Calculated properties

formula  system  theory  remark  result
clean (110) surface of tungsten  (cyclopentadienyl)tris(dimethylamido)hafnium adsorbed on a full inhibitor layer of butanal (bound by butanal → C4H7O* + ½ H2; 4.0 per nm²), less one molecule per cell,, simulation cell cross-section 1.48 nm²  transition-state theory on optB88-vdW//r²SCAN+rVV10  not checked against measurements; with estimated vibrations  Arrhenius desorption activation energy of the intact molecule at 250 °C 1.03 eV; log10(k_des/s⁻¹) for molecular desorption at 150 °C 6.8; log10(k_des/s⁻¹) for molecular desorption at 250 °C 9.2; log10(k_des/s⁻¹) for molecular desorption at 350 °C 10.7
bare Mo(110)  dicarbonyl(cyclopentadienyl)(ethyl)ruthenium adsorbed, 1.12 nm² cell  transition-state theory on rev-vdW-DF2//r²SCAN+rVV10  this method missed its lab check on desorption  Arrhenius desorption activation energy of the intact molecule at 250 °C 3.91 eV; log10(k_des/s⁻¹) for molecular desorption at 150 °C -25.9; log10(k_des/s⁻¹) for molecular desorption at 250 °C -17.0; log10(k_des/s⁻¹) for molecular desorption at 350 °C -11.0; log10(k_des/s⁻¹) for molecular desorption at 450 °C -6.7
SiOCH, modeled as methylated amorphous SiO2 with 2.8 Si-CH3 and 1.4 OH per nm²  butylamine adsorbed, simulation cell cross-section 1.45 nm²  transition-state theory on rev-vdW-DF2//r²SCAN+rVV10  not checked against measurements; one patch of a glass that a learned potential made; the slab may have a lower form  Arrhenius desorption activation energy of the intact molecule at 250 °C 0.94 eV; log10(k_des/s⁻¹) for molecular desorption at 150 °C 6.8; log10(k_des/s⁻¹) for molecular desorption at 250 °C 8.9; log10(k_des/s⁻¹) for molecular desorption at 350 °C 10.4; log10(k_des/s⁻¹) for molecular desorption at 450 °C 11.4
a-Al2O3 slab with 7.2 surface OH per nm²  bis(ethylbenzene)molybdenum adsorbed on a full inhibitor layer of acetylacetone (enol) (bound by Hacac + OH* → C5H7O2* + H2O; 3.6 per nm²), less one molecule per cell,, simulation cell cross-section 1.11 nm²  transition-state theory on r²SCAN+rVV10  not checked against measurements; crowded by its periodic images; one patch of a glass that a learned potential made; the slab has a lower form; with estimated vibrations  Arrhenius desorption activation energy of the intact molecule at 250 °C 0.66 eV; log10(ν_des / s⁻¹) for desorption of the intact molecule at 250 °C 18.4; log10(k_des/s⁻¹) for molecular desorption at 150 °C 10.6; log10(k_des/s⁻¹) for molecular desorption at 250 °C 12.1; log10(k_des/s⁻¹) for molecular desorption at 350 °C 13.1
wurtzite CoO(0001) with 5.7 bridging OH per nm² (a model of native cobalt oxide)  MoOF4 adsorbed, simulation cell cross-section 1.40 nm²  transition-state theory on rev-vdW-DF2//r²SCAN+rVV10  not checked against measurements; includes a rearrangement of the surface; this method nearly closes the oxide's gap  Arrhenius desorption activation energy of the intact molecule at 250 °C 2.45 eV; log10(k_des/s⁻¹) for molecular desorption at 150 °C -11.6; log10(k_des/s⁻¹) for molecular desorption at 250 °C -6.0; log10(k_des/s⁻¹) for molecular desorption at 350 °C -2.2; log10(k_des/s⁻¹) for molecular desorption at 450 °C 0.5
clean TiN(100)  HfCl4 adsorbed on a full inhibitor layer of butylphosphonic acid (bound by BuPO3H2 → PC4H10O3* + ½ H2; 5.6 per nm²), less one molecule per cell,, simulation cell cross-section 1.78 nm²  transition-state theory on optB88-vdW//r²SCAN+rVV10  not checked against measurements; with estimated vibrations  Arrhenius desorption activation energy of the intact molecule at 250 °C 0.51 eV; log10(k_des/s⁻¹) for molecular desorption at 150 °C 10.4; log10(k_des/s⁻¹) for molecular desorption at 250 °C 11.6; log10(k_des/s⁻¹) for molecular desorption at 350 °C 12.3
clean (0001) surface of cobalt  H2 adsorbed, simulation cell cross-section 0.84 nm²  transition-state theory on rev-vdW-DF2//r²SCAN+rVV10  this method missed its lab check on desorption  Arrhenius desorption activation energy of the intact molecule at 250 °C 0.21 eV; log10(k_des/s⁻¹) for molecular desorption at 150 °C 11.6; log10(k_des/s⁻¹) for molecular desorption at 250 °C 12.1; log10(k_des/s⁻¹) for molecular desorption at 350 °C 12.4; log10(k_des/s⁻¹) for molecular desorption at 450 °C 12.6
pristine C54-TiSi2(001)  aniline adsorbed, simulation cell cross-section 1.57 nm²  transition-state theory on optB88-vdW//r²SCAN+rVV10  not checked against measurements; includes a rearrangement of the surface; the slab has a lower form  Arrhenius desorption activation energy of the intact molecule at 250 °C 1.60 eV; log10(k_des/s⁻¹) for molecular desorption at 150 °C -1.3; log10(k_des/s⁻¹) for molecular desorption at 250 °C 2.4; log10(k_des/s⁻¹) for molecular desorption at 350 °C 4.8; log10(k_des/s⁻¹) for molecular desorption at 450 °C 6.6
clean (0001) surface of ruthenium  RuO4 adsorbed on a full inhibitor layer of thiophene (bound by thiophene → C4H4S*; 2.5 per nm²), simulation cell cross-section 1.57 nm²  transition-state theory on rev-vdW-DF2//r²SCAN+rVV10  not checked against measurements; with estimated vibrations  Arrhenius desorption activation energy of the intact molecule at 250 °C 2.56 eV; log10(k_des/s⁻¹) for molecular desorption at 150 °C -12.7; log10(k_des/s⁻¹) for molecular desorption at 250 °C -6.9; log10(k_des/s⁻¹) for molecular desorption at 350 °C -3.0
amorphous Ta2O5 with 4.7 OH per nm²  bis(ethylcyclopentadienyl)ruthenium adsorbed, 1.27 nm² cell  transition-state theory on HSE06-D3(BJ)//r²SCAN+rVV10  not checked against measurements; one patch of a glass that a learned potential made; the slab has a lower form  Arrhenius desorption activation energy of the intact molecule at 250 °C 1.51 eV; log10(k_des/s⁻¹) for molecular desorption at 150 °C -0.2; log10(k_des/s⁻¹) for molecular desorption at 250 °C 3.2; log10(k_des/s⁻¹) for molecular desorption at 350 °C 5.5; log10(k_des/s⁻¹) for molecular desorption at 450 °C 7.2
a-HfO2 slab with 6.7 surface OH per nm²  HfCl4 adsorbed on a full inhibitor layer of (dimethylamino)trimethylsilane (bound by SiMe3(NMe2) + H* → SiC3H9* + C2H7N; 2.5 per nm²), less one molecule per cell,, simulation cell cross-section 1.19 nm²  transition-state theory on optB88-vdW//r²SCAN+rVV10  not checked against measurements; one patch of a glass that a learned potential made; with estimated vibrations  Arrhenius desorption activation energy of the intact molecule at 250 °C 2.36 eV; log10(k_des/s⁻¹) for molecular desorption at 150 °C -9.9; log10(k_des/s⁻¹) for molecular desorption at 250 °C -4.5; log10(k_des/s⁻¹) for molecular desorption at 350 °C -0.9
clean (111) surface of copper  HfCl4 adsorbed on a full inhibitor layer of 3-hexyne (bound by hexyne → C6H9* + ½ H2; 2.7 per nm²), less one molecule per cell,, simulation cell cross-section 1.48 nm²  transition-state theory on optB88-vdW//r²SCAN+rVV10  not checked against measurements; with estimated vibrations  Arrhenius desorption activation energy of the intact molecule at 250 °C 1.07 eV; log10(k_des/s⁻¹) for molecular desorption at 150 °C 4.0; log10(k_des/s⁻¹) for molecular desorption at 250 °C 6.5; log10(k_des/s⁻¹) for molecular desorption at 350 °C 8.1